DD-PBE0 on HSE06 geometries run on m-HfO2, (W_Hf + H_i) complex, charge 0, spin 1/2, about C1 symmetry, nucleus: Hf with 7 O at 2.04 to 2.25 Å, 3.31 Å from the atom with the most spin finished: atomic spin population (Voronoi partitioning) = 0.001 electrons